DFT results

PBE0-D4//rev-vdW-DF2 gives gaseous ZnC10H20N2S4 in the saturated vapor over solid Zn2(S2CNEt2)4 (2 formula units per primitive cell of the P21/c molecular crystal) (remark: the same calculation in rev-vdW-DF2 missed its lab check on differences between like compounds; melting and decomposition are ignored; this method overstates metal-organics' vapor pressures, on average over tenfold) a mole fraction in the saturated vapor at a total pressure of 1 Torr of 1.
r2SCAN-D4//rev-vdW-DF2 gives gaseous Cu2(C10H19N2)2 in the saturated vapor over solid Cu2(C10H19N2)2 (C10H19N2 has SMILES CC(C)(C)N=C1CCC(C)(C)[N-]1) (2 formula units per primitive cell of the P21/c molecular crystal) (remark: the same calculation in rev-vdW-DF2 missed its lab check on differences between like compounds; melting and decomposition are ignored; this method overstates metal-organics' vapor pressures, on average over tenfold; a very soft mode may overstate the entropy and pressure) a mole fraction in the saturated vapor at a total pressure of 1 Torr of 1.
PBE0-D4//rev-vdW-DF2 gives gaseous MoF5 in the saturated vapor over solid Mo4F20 (molecular crystal, space group C2/m, 1 formula unit per primitive cell) (remark: the same calculation in rev-vdW-DF2 missed its lab check on differences between like compounds; melting and decomposition are ignored; the crystal's vibrations may need more k-points; a very soft mode may overstate the entropy and pressure) a mole fraction in the saturated vapor at a total pressure of 1 Torr of 1.2e-05.
r2SCAN-D4//rev-vdW-DF2 gives gaseous Be2Cl4 in the saturated vapor over solid BeCl2 (chain structure, space group Ibam, 2 formula units per primitive cell) (remark: the same calculation in rev-vdW-DF2 missed its lab check on differences between like compounds; melting and decomposition are ignored) a mole fraction in the saturated vapor at a total pressure of 1 Torr of 0.43.
r2SCAN-D4//rev-vdW-DF2 predicts that gaseous In3(C2H6Sb)3(Me)6 in the saturated vapor over solid In3(C2H6Sb)3(Me)6 (C2H6Sb has SMILES [CH3][Sb-][CH3]) (4 formula units per primitive cell of the P21/c molecular crystal) (remark: the same calculation in rev-vdW-DF2 missed its lab check on differences between like compounds; melting and decomposition are ignored; this method overstates metal-organics' vapor pressures, on average over tenfold; a very soft mode may overstate the entropy and pressure) has a mole fraction in the saturated vapor at a total pressure of 1 Torr of 1.
PBE0-D4//rev-vdW-DF2 gives gaseous Zr2(C6H18N4Si)2(NMe2)4 in the saturated vapor over solid Zr2(C6H18N4Si)2(NMe2)4 (C6H18N4Si has SMILES CN(C)[Si]([N-2])(N(C)C)N(C)C) (2 formula units per primitive cell of the C2/c molecular crystal) (remark: the same calculation in rev-vdW-DF2 missed its lab check on differences between like compounds; melting and decomposition are ignored; this method overstates metal-organics' vapor pressures, on average over tenfold) a mole fraction in the saturated vapor at a total pressure of 1 Torr of 1.
r2SCAN-D4//rev-vdW-DF2 gives gaseous In2Br6 in the saturated vapor over solid InBr3 (structure: layered, space group: C2/m, formula units per primitive cell: 2) (remark: the same calculation in rev-vdW-DF2 missed its lab check on differences between like compounds; melting and decomposition are ignored; the volume may be wrong, to judge by measurements) a mole fraction in the saturated vapor at a total pressure of 1 Torr of 0.73.
rev-vdW-DF2 predicts that gaseous Ga2(C6H12NO)2(Me)4 in the saturated vapor over solid Ga2(C6H12NO)2(Me)4 (C6H12NO has SMILES CC([O-])=NC(C)(C)C) (molecular crystal, space group P-1, hypothetical packing copied from the Al analogue) (remark: this method missed its lab check on differences between like compounds; melting and decomposition are ignored; this method overstates metal-organics' vapor pressures, on average over tenfold; a free molecule has an imaginary mode; this functional's sublimation energies depend on the pseudopotentials) has a mole fraction in the saturated vapor at a total pressure of 1 Torr of 3.2e-05.
r2SCAN+rVV10//rev-vdW-DF2 gives gaseous Ir4F20 in the saturated vapor over solid Ir4F20 (molecular solid, P21/c, 2 f.u. per primitive cell, assumed isostructural with the rhodium analogue) (remark: the same calculation in rev-vdW-DF2 missed its lab check on differences between like compounds; melting and decomposition are ignored; the crystal's vibrations may need more k-points) a mole fraction in the saturated vapor at a total pressure of 1 Torr of 1.
rev-vdW-DF2 gives gaseous W4Cl16S4 in the saturated vapor over solid W4Cl16S4 (2 formula units per primitive cell of the P21/c molecular crystal) (remark: this method missed its lab check on differences between like compounds; melting and decomposition are ignored; this functional's sublimation energies depend on the pseudopotentials) a mole fraction in the saturated vapor at a total pressure of 1 Torr of 4.3e-20.
r2SCAN+rVV10//rev-vdW-DF2 gives gaseous Sn2C6H20O2 in the saturated vapor over solid Sn(Me)3(OH) (chain structure, space group P21, an ordered model of a disordered crystal) (remark: the same calculation in rev-vdW-DF2 missed its lab check on differences between like compounds; melting and decomposition are ignored) a mole fraction in the saturated vapor at a total pressure of 1 Torr of 4.1e-07.
PBE0-D4//rev-vdW-DF2 gives gaseous Co2(CO)8 in the saturated vapor over solid Co2(CO)8 (molecular crystal, space group P21/m, 4 formula units per primitive cell) (remark: the same calculation in rev-vdW-DF2 missed its lab check on differences between like compounds; melting and decomposition are ignored; this method overstates metal-organics' vapor pressures, on average over tenfold) a mole fraction in the saturated vapor at a total pressure of 1 Torr of 1.
PBE0-D4//rev-vdW-DF2 gives gaseous Zn2Cl4 in the saturated vapor over solid ZnCl2 (framework structure, space group Pna21, 4 formula units per primitive cell) (remark: the same calculation in rev-vdW-DF2 missed its lab check on differences between like compounds; melting and decomposition are ignored) a mole fraction in the saturated vapor at a total pressure of 1 Torr of 0.0088.
r2SCAN+rVV10//rev-vdW-DF2 predicts that gaseous W2Cl10 in the saturated vapor over solid W2Cl10 (molecular crystal, space group P-1, 1 formula unit per primitive cell, hypothetical packing copied from the Mo analogue) (remark: the same calculation in rev-vdW-DF2 missed its lab check on differences between like compounds; melting and decomposition are ignored; the crystal's vibrations may need more k-points; the crystal's electronic state is unsure) has a mole fraction in the saturated vapor at a total pressure of 1 Torr of 0.0019.
r2SCAN-D4//rev-vdW-DF2 predicts that gaseous ZnC7H15NS2 in the saturated vapor over solid Zn2(S2CNEt2)2(Et)2 (2 formula units per primitive cell of the P21/c molecular crystal) (remark: the same calculation in rev-vdW-DF2 missed its lab check on differences between like compounds; melting and decomposition are ignored; this method overstates metal-organics' vapor pressures, on average over tenfold) has a mole fraction in the saturated vapor at a total pressure of 1 Torr of 1.
r2SCAN-D4//rev-vdW-DF2 gives gaseous W2Br8S2 in the saturated vapor over solid W2Br8S2 (2 formula units per primitive cell of the P21/c molecular crystal) (remark: the same calculation in rev-vdW-DF2 missed its lab check on differences between like compounds; melting and decomposition are ignored; the crystal's vibrations may need more k-points) a mole fraction in the saturated vapor at a total pressure of 1 Torr of 5.8e-08.